[SCAN] As1 O14 Sb3 Si2 [P3] (remark: doubtful: it includes the strain energy of another functional's geometry): energy of mixing from SiSb2O7 and SiAs2O7 in the P63/m structure = 9.878 meV/atom